DFT results

At the DFT-PBEsol level, tetragonal ordered Na2.5Li0.5Sb in #123 (remark: doubtful: the cell and its end members may not have kept one structure) shows a Li3Sb–Na3Sb mixing energy (Fm-3m endmembers as reference) of 55.53 meV/atom.